Q: What does DFT (PBEsol) give for a (001)-oriented surface of Ag2Al (C2/c) (4.6 Å thick) (remark: doubtful)?
A: The electronic DOS in a window of about ±0.2 eV centered on the Fermi energy is 0.361 states/eV per atom.

Q: What does DFT (PBEsol) give for a neutral Li interstitial in Al3N2As (P3m1) (36-atom cell, from the pure elements)?
A: The ΔEf is -0.15 eV.